When gaseous LaPhCl2 is calculated with PBE0-D3(BJ), the R(La-C), central atom-ligand is 2.398 Å, the R(La-Cl), central atom-ligand is 2.592 Å, the IAO atomic charge at the La center is 1.15 e and the Bader charge of the central La atom is 2.03 e.
When gaseous LaMe⁺ (doublet, cation of: methyllanthanum) is calculated with ωB97X-D3(BJ), the La–C distance is 2.367 Å.